DFT (r2SCAN) predicts that Sb on Si's site next to interstitial O in diamond cubic Si in Fd-3m (charge +1, C1 but nearly Cs symmetry, local vibrational mode: the highest of 2, an asymmetric Si-O-Si stretch) has a ν_harm(¹⁸O) − ν_harm(¹⁶O) for isotopic substitution of the defect O of -53.3 1/cm. PBE0-D3(BJ)//ωB97X-D3(BJ) predicts that gaseous NiOBr (name: bromooxonickel) (remark: the doublet is spin-contaminated, so the true gap may differ much) has an E_el(doublet) − E_el(quartet) of 0.31 eV. ωB97X-D3(BJ) gives the reactant complex of the gas-phase reaction Ru(C2H5)Cp(CO)2 + Si(OH)(NH2)3 → Ru(OSi(NH2)3)(C2H5)(CO)2 + CpH (singlet; second reactant: a molecular model of a silanol on nitride; surface modeled: silicon nitride) a r(Ru–C) of the scissile bond of 2.25 Å, a Mayer bond order of the reaction's scissile Ru–C bond of 1.90, a r(H–O) of the scissile bond of 0.97 Å, a Mayer bond order of the reaction's scissile H–O bond of 0.89, a separation of the ruthenium and oxygen atoms between which the reaction forms a bond of 3.63 Å and a Ru-O MBO (bond formed on reaction) of 0.00. harmonic transition-state theory on RPBE//rev-vdW-DF2 predicts that CH₂CHC(ads) → CHCHC(ads) + H(ads) on the Ru(0001) surface has a 200 °C forward rate constant, log10(k/s⁻¹) of 10.1, a 300 °C forward rate constant, log10(k/s⁻¹) of 10.7, a 400 °C forward rate constant, log10(k/s⁻¹) of 11.1 and a log10(k_rev/s⁻¹) at 300 °C, per site at unit coverages of 8.3. DD-PBE0 on HSE06 geometries gives Li on Ga's site in wurtzite GaN in P63mc (charge +1, spin 3/2, about Cs symmetry) (remark: a lower, rearranged state exists; the ground state is unsure) a total spin population on the Ga atoms of -0.07 electrons, a total spin population on the Li atoms of 0.10 electrons and a total spin population on the N atoms of 2.97 electrons. transition-state theory on r2SCAN+rVV10 gives tetrakis(dimethylamido)molybdenum adsorbed on wurtzite CoO(0001) with 5.7 bridging OH per nm² (a model of native cobalt oxide) (cell footprint 1.40 nm²) (remark: not checked against measurements; an electron probably moves on adsorption; includes a rearrangement of the surface) an Arrhenius desorption activation energy of the intact molecule at 250 °C of 1.90 eV, a lg(A/s⁻¹) for desorption of the undissociated molecule, T = 250 °C of 20.9, a log10 of the rate coefficient for molecular desorption in s⁻¹ at 150 °C of -1.7, a log10 of the rate coefficient for molecular desorption in s⁻¹ at 250 °C of 2.6, a log10 of the rate coefficient for molecular desorption in s⁻¹ at 350 °C of 5.6 and a log10 of the rate coefficient for molecular desorption in s⁻¹ at 450 °C of 7.6. r2SCAN+rVV10 predicts that polar orthorhombic (Pca21) Hf₀.₅Zr₀.₅O₂ with Sb on 12.5% of the cation sites and compensating vacancies on 3.12% of the O sites (fully relaxed (zero stress), one Hf₁₄Zr₁₄Sb₄O₆₂ SQS realization, single ferroelectric domain, Voigt axes 1 ∥ long lattice vector and 3 ∥ P counted from fluorite) (remark: not checked against measurements; uncertain, as one strain is very soft) has a piezoelectric charge constant d31 of -5.6 pm/V, a piezoelectric charge constant d32 of -2.4 pm/V, a piezoelectric charge constant d15 of -15.2 pm/V and a piezoelectric charge constant d24 of 9.2 pm/V. r2SCAN+rVV10 gives a T-phase (P42/nmc) Hf₀.₅Zr₀.₅O₂ (110) film with 2 layers of metal ions and vacuum on both sides (Miller indices referred to a 3.6 × 3.6 × 5.2 Å cell, alternating Hf and Zr planes, 2 H₂O adsorbed per 26 Å² cell on each surface) (remark: not checked against measurements) an interlayer relaxation between cation layers 1 and 2 relative to the bulk (numbered from the surface, averaged over both faces) of 0.8 %. r2SCAN+rVV10 on r2SCAN geometries predicts that an Li atom dissolved interstitially in amorphous Sc₂O₃ (E_F − E_VBM = E_g/2) (remark: not checked against measurements; a learned potential made the glass) has a most stable charge state of 1 e. LDA on r2SCAN+rVV10 geometries gives Ta substituting for Al at the 180° domain wall on (101̄0) in wurtzite AlN (inversion domain boundary of zigzag IDB* type, charge state +2, wall area per defect 185 Å², wall advancing as a flat plane) (remark: not checked against measurements; uncorrected for its images' field, which can attract the wall) a migration barrier for the domain-wall step through the defect, easier direction of 4.929 eV, an energy barrier for the DW to step through the point defect, hard direction of motion of 5.087 eV, an overall migration barrier of the domain wall past the defect in the easier direction of 5.905 eV and an overall DW propagation barrier across the defect site (harder direction) of 5.905 eV. DFT (r2SCAN) gives Lu-doped wurtzite AlN with Lu on 16.7% of cation sites ((0001) film, -3% epitaxial strain, one Al₄₀Lu₈N₄₈ SQS supercell) (remark: not checked against measurements) a stiffened longitudinal acoustic velocity along c of 8.66 km/s. ωB97M-V//ωB97X-D3(BJ) gives the gas-phase reaction e + PFBr₂ → PBr₂ + F⁺ + 2e (remark: not checked against measurements) a reaction threshold energy from thermochemistry at 0 K of 22.37 eV.